Calculated properties

WSb₆O₁₂ [R3̄], (31̄2̄1) facet | DFT (r2SCAN) | specific surface energy 0.17 J m⁻²
Cs₃Bi₂NbV₂O₁₂ [Cc], (110) facet | DFT (r2SCAN) | specific surface energy 0.32 J m⁻²
Mn₄FeAs₄ [I4/m], double counting: fixed, bands: r2scan, kelvin: 600, wavelength: 5000 | r2SCAN+DMFT at 600 K with no U on the anions and a fixed double counting, paramagnetic, from the conductivity under 0.5 eV | ħω_p (DMFT, σ(ω) integrated from 0 to 0.5 eV) 3.28 eV
HfIrSn [P-62m] | r2SCAN, with independent particles | film extinction coefficient at 193 nm 2.28 | Re(ñ) of the film at 193 nm 1.85 | thickness for OD 3 at 193 nm 47 nm
BiNb₃S₆ [P6₃22] | DFT (r2SCAN) | modulus of rigidity (G) 50 GPa | Young's modulus E 125 GPa
BiB₃O₆ [Pna2₁] | MPB, on r2SCAN with the gap of HSE06 | min. wavelength for anomalous dispersion (negative β_2) in a waveguide 601 nm
Cd₂ZnAlSi₂As₅S [P1], (100) facet | DFT (r2SCAN) | specific surface energy 0.49 J m⁻²
GdMn₂O₅ [Pbam] | hybrid DFT (HSE06) | calculated E_g^dir 3.09 eV | calculated band-gap energy (incl. SOC) 3.04 eV
PbSnSbO₆ [P312] | DFT (r2SCAN) | bulk resistivity times mean free path, ρ_0λ 27.8 10⁻¹⁶ Ω m² | resistivity times electron mean free path along the axis where the product is smallest 22.2 10⁻¹⁶ Ω m² | resistivity × electron MFP, worst axis 31.8 10⁻¹⁶ Ω m² | signed spin polarisation of the current (majority +, minority −) 0.00 %
ordered Sn₀.₅Ge₀.₅Se [P2₁3] | r2SCANh | ε_inf 11.03 | min ω_opt(Γ) 26 cm-1 | highest zone-centre vibrational frequency including the LO shift 218 cm-1
Mn₄CoNi₃ [Im3̄m] | DFT (r2SCAN) | modulus of rigidity (G) 102 GPa | Young's modulus E 255 GPa
AlWO₄ [C2/m] | r2SCAN+U | lattice thermal conductivity along the a axis at 300 K from the Boltzmann transport equation with r2SCAN+U 25.28 W/m·K | b-axis κ_L at 300 K from the phonon BTE with r2SCAN+U 44.26 W/m·K | phonon thermal conductivity in the c direction at 300 K from the BTE with r2SCAN+U force constants 26.72 W/m·K | lattice thermal conductivity along the most conductive direction at 300 K (BTE, r2SCAN+U) 44.26 W/m·K | phonon mean free path at 50% cumulative lattice thermal conductivity at 300 K (BTE, r2SCAN+U) 70.9 nm | orientation-averaged κ_ph at 300 K with all elements monoisotopic (Boltzmann transport, r2SCAN with a Hubbard U correction) 32.60 W/m·K
TiGeSi [C2/c] | phonons alone in r2SCAN, at 300 K | electron λ_mfp(300 K) 10.9 nm | ρ_ph(300 K) 13.20 micro-ohm cm
ZnAl₂GeN₄ [Pmn2₁] | DFT (r2SCAN) | bulk modulus B 199 GPa
B₆Sb [R3̄m] | TASK | calculated bandgap 2.31 eV
Ta3N [R-3c] | Meep, on r2SCAN | wire-grid polarizer extinction ratio at 248 nm 30.9 dB | wire-grid transmittance T at λ = 248 nm 47 %